{"compound": "o-hafnium dioxide", "space_group": "Pca21, No. 29", "system": "pair made of a Ti-for-Hf substitution and a F-for-O substitution, charge -1, spin 1, on the O site with 3 Hf at a mean 2.10 Å, about C1 symmetry, nucleus: O with 3 Hf at 2.09 to 2.18 Å and 1 Ti at 2.23 Å, 2.23 Å from the atom with the most spin", "method": "r²SCAN on HSE06 geometries", "remark": "the electron may be partly the host's own", "quadrupole coupling eQVzz/h of ¹⁷O [MHz]": -1.20, "net spin on the atom (in its Voronoi cell) [electrons]": 0.037}
{"compound": "baddeleyite (zirconium oxide)", "system": "pair made of a N-for-O substitution and a Ca-for-Zr substitution, charge +2, spin 1/2, on the O site with 3 Zr at a mean 2.09 Å, about C1 symmetry, nucleus: O with 1 N at 1.33 Å, 2 Zr at 2.22 to 2.49 Å and 1 Ca at 2.30 Å, 1.33 Å from the atom with the most spin", "method": "r²SCAN on HSE06 geometries", "quadrupole coupling eQVzz/h of ¹⁷O [MHz]": -11.7, "net spin on the atom (in its Voronoi cell) [electrons]": 0.176}
{"compound": "sapphire (aluminium oxide)", "system": "Os-for-Al substitution, charge +3, spin 1, about C1 symmetry, nucleus: O with 3 Al at 1.92 to 2.13 Å and 1 Os at 1.96 Å, 1.96 Å from the atom with the most spin", "method": "r²SCAN on HSE06 geometries", "quadrupole coupling eQVzz/h of ¹⁷O [MHz]": -3.40, "net spin on the atom (in its Voronoi cell) [electrons]": 0.097}